Calculated properties

1. barium zirconate [Imma]: an optimally tuned hybrid (PBE-based, with a spin-orbit correction) computed excess of the least direct gap over the band gap, by the optimally tuned hybrid 0.00 eV
2. AlSr2SbO6 [I4/mmm]: an optimally tuned hybrid (PBE-based, with a spin-orbit correction) computed excess of the least direct gap over the band gap, by the optimally tuned hybrid 0.22 eV
3. thallium chloride [Cmcm]: an optimally tuned hybrid (PBE-based, with a spin-orbit correction) computed excess of the least direct gap over the band gap, by the optimally tuned hybrid 0.08 eV
4. indium(I) iodide [Cmcm]: an optimally tuned hybrid (PBE-based, with a spin-orbit correction) computed excess of the least direct gap over the band gap, by the optimally tuned hybrid 0.16 eV
5. Rb2Hg3Sn2F12 [C2/m]: an optimally tuned hybrid (PBE-based, with a spin-orbit correction) computed excess of the least direct gap over the band gap, by the optimally tuned hybrid 0.05 eV
6. thallium indium disulfide [R-3m]: an optimally tuned hybrid (PBE-based, with a spin-orbit correction) computed excess of the least direct gap over the band gap, by the optimally tuned hybrid 0.56 eV
7. HgLi4P2 [R-3m]: an optimally tuned hybrid (PBE-based, with a spin-orbit correction) computed excess of the least direct gap over the band gap, by the optimally tuned hybrid 1.13 eV
8. Mg7H12F2 [Cm]: an optimally tuned hybrid (PBE-based) computed excess of the least direct gap over the band gap, by the optimally tuned hybrid 0.13 eV, tuned share of exact exchange at short range 46.8 %, spread of the Wannier function that it's tuned on 1.23 Å²
9. CuLaPbS3 [Cmcm]: an optimally tuned hybrid (PBE-based, with a spin-orbit correction) computed excess of the least direct gap over the band gap, by the optimally tuned hybrid 0.13 eV
10. Pb2K2O3 [R32]: an optimally tuned hybrid (PBE-based, with a spin-orbit correction) computed excess of the least direct gap over the band gap, by the optimally tuned hybrid 0.04 eV
11. KB5C [P4mm]: an optimally tuned hybrid (PBE-based) computed excess of the least direct gap over the band gap, by the optimally tuned hybrid 0.10 eV, tuned share of exact exchange at short range 26.5 %, spread of the Wannier function that it's tuned on 2.02 Å²
12. BiBa2TlS4 [Cm]: an optimally tuned hybrid (PBE-based, with a spin-orbit correction) computed excess of the least direct gap over the band gap, by the optimally tuned hybrid 0.00 eV
13. NaAgNb2O6 [R3]: an optimally tuned hybrid (PBE-based, with a spin-orbit correction) computed excess of the least direct gap over the band gap, by the optimally tuned hybrid 0.14 eV
14. HgAs2O6 [P6_3/mcm]: an optimally tuned hybrid (PBE-based, with a spin-orbit correction) computed excess of the least direct gap over the band gap, by the optimally tuned hybrid 0.00 eV
15. Ag2BaS2 [I4_1/amd]: an optimally tuned hybrid (PBE-based, with a spin-orbit correction) computed excess of the least direct gap over the band gap, by the optimally tuned hybrid 0.11 eV
16. Sb3AsO6 [R-3m]: an optimally tuned hybrid (PBE-based, with a spin-orbit correction) computed excess of the least direct gap over the band gap, by the optimally tuned hybrid 0.22 eV
17. Ba2CaNbO5(OH) [Cm]: an optimally tuned hybrid (PBE-based, with a spin-orbit correction) computed excess of the least direct gap over the band gap, by the optimally tuned hybrid 0.00 eV
18. BaTl2S2 [R-3m]: an optimally tuned hybrid (PBE-based, with a spin-orbit correction) computed excess of the least direct gap over the band gap, by the optimally tuned hybrid 0.00 eV